Crystal & Symmetry & Case & Theory & Remark & Energy of formation [eV] & observed \\
\hline
GeSi4C & P3m1 & neutral Si vacancy (site 3 of 4), 24-atom cell, from the pure elements & r2SCAN+rVV10 & doubtful: it includes the strain energy of another functional's geometry & 2.65 & - \\
rock-salt AgCl & Fm-3m & neutral Cl vacancy, 32-atom cell, Ag-rich & PET-OMat-S (machine-learned potential) & - & 0.45 & - \\
Ag1 Mo3 & P2/m, no. 10 & neutral Mo on the Ag site, 24-atom cell, Mo-rich & PET-MAD-S 1.6 (machine-learned potential) & - & 0.53 & - \\
Ag & Fm-3m, no. 225 & neutral vacancy, 27-atom cell, from the pure elements & MACE-MPA-0 (machine-learned potential) & - & 0.77 & Ag (fcc, Fm-3m): vacancy formation energy = 1.1 eV \\
ordered W$_{0.75}$Mo$_{0.25}$SeTe & Pm, no. 6 & neutral Te vacancy defect (site 2 of 4), 24-atom cell, from the pure elements & rVV10 & - & 2.54 & - \\
Ba1 Ir2 P2 & I4/mmm, no. 139 & neutral Ir on the P site, 25-atom cell, from the pure elements & LDA & doubtful: it includes the strain energy of another functional's geometry & 1.80 & - \\
C1 Ge1 Si2 & Pmm2, no. 25 & neutral Ge vacancy defect, 32-atom cell, from the pure elements & PET-MAD-S 1.6 (machine-learned potential) & - & 0.34 & - \\
Cu1 Ta1 Zr1 & I4mm, no. 107 & neutral Zr vacancy defect, 27-atom cell, from the pure elements & r²SCAN & - & 2.10 & - \\
Rh & Fm-3m & neutral Rh interstitial, 27-atom cell, from the pure elements & MEAM (force field) & - & 12.78 & - \\
Ga2AlInO6 & R3 & neutral Al-on-In antisite, 40-atom cell, from the pure elements & TPSS & doubtful: it includes the strain energy of another functional's geometry & -3.72 & - \\
w-BN & P6$_{3}$mc, no. 186 & neutral B vacancy defect, 48-atom cell, N-rich & PET-OMat-S (machine-learned potential) & - & 5.61 & - \\
ordered GaSe$_{0.5}$S$_{0.5}$ & P6$_{3}$mc, no. 186 & neutral Se vacancy defect, under -1.5% of biaxial strain in the (0001) plane, 32-atom cell, from the pure elements & PET-OMat-S+D3(BJ) (machine-learned potential) & - & 2.39 & - \\
C1 Mo2 N1 Ti2 & I-4m2, no. 119 & neutral Ti vacancy defect, 30-atom cell, from the pure elements & MACE-MPA-0 (machine-learned potential) & - & 3.49 & - \\
Mo1 N4 Nb1 Ti2 & P-3m1, no. 164 & neutral Mo vacancy defect, 32-atom cell, from the pure elements & AM05 & doubtful: it includes the strain energy of another functional's geometry & 3.22 & - \\
ordered Mg$_{0.4}$Zn$_{0.6}$S$_{0.8}$Se$_{0.2}$ & Cm, no. 8 & neutral Se on the S site (site 2 of 4), 30-atom cell, from the pure elements & SevenNet-l3i5 (machine-learned potential) & - & 0.21 & - \\
ordered In$_{0.25}$Ga$_{0.25}$Al$_{0.5}$N & Pm, no. 6 & neutral Al vacancy defect (site 1 of 2), 32-atom cell, from the pure elements & PBE+D3 & doubtful: it includes the strain energy of another functional's geometry & 8.96 & - \\